Simulation summary

formula & space group & functional & remark & energy of mixing from CsCl and CsBr in the P63/mmc structure [meV/atom] \\
\hline
orthorhombic Cs3BrCl2 & Cmcm, #63 & AM05 & doubtful: it includes the strain energy of another functional's geometry & 3.376 \\